First-principles data

crystal, space group, theory, electronic DOS in a window of about ±0.2 eV centered on the Fermi energy [states/eV per atom]
BaMnNiP2, I-4m2, WC, 0.541